DFT results

Rh3Zn2Al2 [I4/mmm, No. 139] by r²SCAN => volume 13.3 Å³ per atom
Cr2AlC MAX phase, double counting: fixed, kelvin: 600 by PBEsol+DMFT at 600 K with a fixed double counting => magnetic ions' share of the states at the poorer edge of the gap by DMFT, taken as 0 if there is no gap or a wide band sets it 0.0 %
Mg3Pd2AuH3 [P4/mmm, No. 123] by r²SCAN => density 7.43 g/cm³, cohesive energy 3.02 eV/atom, states at Fermi level 0.183 per eV per atom
InGaO3 [R-3, No. 148] by HSE => computed band gap 3.46 eV; vs expt.: InGaO3 (β-Ga2O3 type, C2/m): band gap 3.3 eV (approximate)
Be2In2Te5 [C2, No. 5] by r²SCAN => density 5.37 g/cm³, energy above competing phases 20 meV/atom, cohesive energy 3.08 eV/atom
YScAs2 [P4/mmm, No. 123] by phonons alone in PBEsol, at 300 K => mean free path of electrons at 300 K 23.7 nm
CuHgSeCl [Pbam, No. 55] by r2SCAN+D4, averaged at 300 K => mean hole mass 0.80 mₑ
Be4Al3B4 [I4/mmm, No. 139] by anisotropic Eliashberg theory in PBEsol => superconducting temperature by anisotropic Eliashberg theory 1.2 K